Calculated properties

Q: What does r2SCAN+rVV10 give for MnPdTe$_2$ (space group R3m)?
A: The colour parameter L* is 65, the a* (CIELAB colour) is 3, the b* value is 14 and the chroma in the CIE L*a*b* colour space is 15.

Task: estimate the r²SCAN result for Ca$_2$Rh$_4$CuSb$_3$ (space group P$\bar{4}$m2).
Answer: colour parameter L* 77, a* (CIELAB colour) 0.00, b* value 2 and chroma in the CIE L*a*b* colour space 2

Q: What does r²SCAN give for Y2HfAu6 (space group C2/m)?
A: The colour parameter L* is 76, the a* (CIELAB colour) is -1, the b* value is 7 and the chroma in the CIE L*a*b* colour space is 7.

Q: What does r²SCAN give for Ta$_4$Ir$_5$In (space group Pmmm)?
A: The colour parameter L* is 77, the a* (CIELAB colour) is -2, the b* value is -2 and the chroma in the CIE L*a*b* colour space is 3.

Q: What does r²SCAN give for Pt$_6$TlSn (space group P4/mmm)?
A: The colour parameter L* is 85, the a* (CIELAB colour) is -4, the b* value is 6 and the chroma in the CIE L*a*b* colour space is 7.

Task: estimate the r²SCAN result for Sc$_2$MgPt$_2$ (space group Immm).
Answer: colour parameter L* 73, a* (CIELAB colour) 6, b* value 6 and chroma in the CIE L*a*b* colour space 8

Task: estimate the r²SCAN result for Ba5Si3F (space group I4/mcm).
Answer: colour parameter L* 72, a* (CIELAB colour) 0.00, b* value 8 and chroma in the CIE L*a*b* colour space 8

Task: estimate the r²SCAN result for Sr$_3$Ge$_2$N$_2$ (space group P2$_1$/m).
Answer: colour parameter L* 63, a* (CIELAB colour) -6, b* value -1 and chroma in the CIE L*a*b* colour space 6